crystal & symmetry & theory & remark & E$_{form}$ [eV/atom] \\
\hline
MgFeSn$_{2}$O$_{6}$ & No. 146 & MS0 & doubtful: it includes the strain energy of another functional's geometry & -1.88 \\